Calculated properties

crystal & symmetry & method & computed E_gap [eV] \\
\hline
Cu2Mg28GaAlO32 & Cmmm & r2SCANh & 2.06 \\
Cu2ZnSnTe2Se2 & C2 & HSE06 hybrid DFT & 0.60 \\